Relaxed structures from a DFT study of Mg on Sc's site in ScAl7N8 (Cm)

They can include metastable forms and reference structures, such as a clean host or a free molecule. Learned potentials proposed many of the starting structures, and made any amorphous part.

A periodic cell (Al28MgN32Sc3, charge +1, net moment 2 μB), relaxed in HSE06 with forces of up to 0.12 eV/Å left:
64
Lattice="-5.0116 6.3218 5.4805 5.0116 6.3218 -5.4805 -5.0257 6.3218 -5.484" pbc="T T T"
Mg -0.026 12.644 -10.935
Al 0.02 11.064 -8.231
N -0.63 9.5 -7.416
Al -2.512 9.504 -7.325
Al -2.451 12.644 -7.306
N -0.536 12.644 -7.295
Al -2.512 15.783 -7.325
N -2.887 6.322 -5.482
Al 0.028 6.322 -5.453
N 1.969 6.322 -5.465
Al -4.992 9.475 -5.455
N -3.034 9.5 -5.468
Sc -0.022 9.493 -5.481
N 2.046 9.477 -5.472
N -2.971 12.643 -5.478
Al -4.991 15.812 -5.455
N -3.034 15.788 -5.468
Al 2.579 7.905 -4.551
N -0.615 7.808 -4.509
Al -2.497 7.944 -4.506
N -5.568 7.97 -4.529
N -5.603 10.968 -4.495
Al -2.48 11.088 -4.53
N -0.589 11.163 -4.46
Al -2.48 14.199 -4.531
N -5.602 14.319 -4.495
N -5.568 17.318 -4.529
Al -4.992 7.902 -2.751
N -3.083 4.722 -2.714
Al 0.024 4.774 -2.738
N 1.94 4.761 -2.742
N -3.083 7.921 -2.713
Al 0.024 7.87 -2.737
N 1.94 7.883 -2.743
Al -4.997 11.03 -2.735
N -3.086 11.05 -2.72
Al 0.061 11.01 -2.724
N -3.086 14.237 -2.721
Al -4.998 14.257 -2.735
N -0.642 12.644 -1.991
N -0.631 6.322 -1.931
N -5.642 9.466 -1.935
Al -7.452 12.644 -1.884
Al -2.448 3.16 -1.812
N -0.527 3.179 -1.82
Al -2.519 6.321 -1.839
Al -2.448 9.483 -1.812
N -0.526 9.465 -1.82
N -5.551 12.643 -1.815
Al -2.588 12.644 -1.828
Al -4.981 6.322 0.033
N -3.032 6.322 0.025
Sc -0.014 6.321 0.003
Sc -5.034 9.472 0
N -2.965 9.489 0.008
Al -2.458 4.721 0.939
Al -2.457 7.924 0.939
Al -2.433 11.06 0.93
N -5.601 7.801 1.021
Al -7.508 11.022 0.974
N -5.626 11.157 0.971
N -3.066 4.747 2.765
N -3.066 7.897 2.765
Al -4.95 7.956 2.756
